First-principles data

We ran a learned potential, which relaxed it where DFT didn't on Be4Rh6Zr in P-6m2 and found that its MLIP-relaxed volume is 12.31 Å^3/atom, its MLIP formation energy of the MLIP-relaxed structure is -0.450 eV atom⁻¹ and its ML-predicted energy above hull at the ML-relaxed geometry is 228 meV per atom.
We ran a learned potential, which relaxed it where DFT didn't on CsGa4Mg4 in P4/mmm and found that its MLIP-relaxed volume is 24.33 Å^3/atom, its MLIP formation energy of the MLIP-relaxed structure is -0.033 eV atom⁻¹ and its ML-predicted energy above hull at the ML-relaxed geometry is 119 meV per atom.
We ran a learned potential, which relaxed it where DFT didn't on O11P2Si2Zn2 in C2 and found that its MLIP-relaxed volume is 14.10 Å^3/atom.
We ran a learned potential, which relaxed it where DFT didn't on MoZr2 in P-3m1 and found that its MLIP-relaxed volume is 19.67 Å^3/atom, its MLIP formation energy of the MLIP-relaxed structure is 0.065 eV atom⁻¹ and its ML-predicted energy above hull at the ML-relaxed geometry is 125 meV per atom.
We ran a learned potential, which relaxed it where DFT didn't on NbPSiTl3 in P4/nmm and found that its MLIP-relaxed volume is 21.44 Å^3/atom, its MLIP formation energy of the MLIP-relaxed structure is -0.291 eV atom⁻¹ and its ML-predicted energy above hull at the ML-relaxed geometry is 79 meV per atom.
We ran a learned potential, which relaxed it where DFT didn't on BaNH in P-3m1 and found that its MLIP-relaxed volume is 20.25 Å^3/atom, its MLIP formation energy of the MLIP-relaxed structure is -0.413 eV atom⁻¹ and its ML-predicted energy above hull at the ML-relaxed geometry is 274 meV per atom.
When GaLiO4Si in I-4 is calculated with a learned potential, which relaxed it where DFT didn't, the MLIP-relaxed volume is 11.68 Å^3/atom, the MLIP formation energy of the MLIP-relaxed structure is -2.720 eV atom⁻¹ and the ML-predicted energy above hull at the ML-relaxed geometry is 42 meV per atom.
We ran a learned potential, which relaxed it where DFT didn't on F2K2NbO2 in I4/mmm and found that its MLIP-relaxed volume is 15.21 Å^3/atom, its MLIP formation energy of the MLIP-relaxed structure is -2.801 eV atom⁻¹ and its ML-predicted energy above hull at the ML-relaxed geometry is 81 meV per atom.
We ran a learned potential, which relaxed it where DFT didn't on antimonyl iodide (SbOI) in Pnma and found that its MLIP-relaxed volume is 27.30 Å^3/atom, its MLIP formation energy of the MLIP-relaxed structure is -0.946 eV atom⁻¹ and its ML-predicted energy above hull at the ML-relaxed geometry is 42 meV per atom.
We ran a learned potential, which relaxed it where DFT didn't on Br4Lu4Ru in P-3m1 and found that its MLIP-relaxed volume is 26.07 Å^3/atom, its MLIP formation energy of the MLIP-relaxed structure is -1.243 eV atom⁻¹ and its ML-predicted energy above hull at the ML-relaxed geometry is 160 meV per atom.
We ran a learned potential, which relaxed it where DFT didn't on Ir3Si2Y in P6/mmm and found that its MLIP-relaxed volume is 15.90 Å^3/atom, its MLIP formation energy of the MLIP-relaxed structure is -0.929 eV atom⁻¹ and its ML-predicted energy above hull at the ML-relaxed geometry is 70 meV per atom.
When Lu2IrH2 in I4/mmm is calculated with a learned potential, which relaxed it where DFT didn't, the MLIP-relaxed volume is 13.54 Å^3/atom, the MLIP formation energy of the MLIP-relaxed structure is -0.822 eV atom⁻¹ and the ML-predicted energy above hull at the ML-relaxed geometry is 10 meV per atom.
When HgNbO3 in P-1 is calculated with a learned potential, which relaxed it where DFT didn't, the MLIP-relaxed volume is 14.89 Å^3/atom, the MLIP formation energy of the MLIP-relaxed structure is -2.092 eV atom⁻¹ and the ML-predicted energy above hull at the ML-relaxed geometry is 48 meV per atom.
We ran a learned potential, which relaxed it where DFT didn't on AgAuK3 in R3c and found that its MLIP-relaxed volume is 42.46 Å^3/atom, its MLIP formation energy of the MLIP-relaxed structure is 0.066 eV atom⁻¹ and its ML-predicted energy above hull at the ML-relaxed geometry is 130 meV per atom.
We ran the learned potential PET-MAD, at its own relaxed structure and not DFT's on NbO3Ti2 in P-62m and found that its MLIP-relaxed volume is 10.65 Å^3/atom, its MLIP formation energy of the MLIP-relaxed structure is -2.592 eV atom⁻¹ and its ML-predicted energy above hull at the ML-relaxed geometry is 73 meV per atom.
When AlBePdRu in F-43m is calculated with a learned potential, which relaxed it where DFT didn't, the MLIP-relaxed volume is 12.11 Å^3/atom, the MLIP formation energy of the MLIP-relaxed structure is -0.626 eV atom⁻¹ and the ML-predicted energy above hull at the ML-relaxed geometry is 75 meV per atom.